Computed values

We ran HSE06 on a (110)-oriented slab of Au1 Ge1 La2 (ca. 10 Å thick, in the ordered crystal's own setting, outermost La sites occupied by Y) and found that its computed band gap is 0.00 eV.